Calculated properties

1. Na5InCl6 (space group C2/m): r2SCAN+rVV10 effective mass of electrons along the crystallographic b axis 0.64 m_e, effective mass mn* for electrons 6° away from the a axis 0.65 m_e, electron effective mass at 6° from c* 3.0 m_e
2. TlCuPaS3 (space group Cmcm): DFT (r2SCAN) electron effective mass along [100] 4.2 m_e, effective mass of electrons along the crystallographic b axis 5.5 m_e, electron effective mass along c 13 m_e